{"compound": "thermal, non-plasma ALD of nickel films on Ni(111) from Ni(dmap)2 and B2H6 in sequence", "system": "doses: 10 Pa for 2 s then 100 Pa for 10 s, with 5 s purges, dmap: 1-dimethylamino-2-propoxide", "method": "a mean-field microkinetic model on r²SCAN+rVV10//rev-vdW-DF2 (worse than guessing on published processes)", "remark": "this model missed its lab check; the model has no sink for the precursor's carbon, so any that stays limits growth; saturation is unsure, as dense layers rebuild the surface; no growth of Ni, with solid B favoured; that may be false, as this functional puts deposition too far uphill", "net Ni deposition per ALD cycle at 200 °C [atoms/nm²]": 0.00, "net Ni deposition per ALD cycle at 300 °C [atoms/nm²]": 0.00, "net Ni deposition per ALD cycle at 400 °C [atoms/nm²]": 0.00}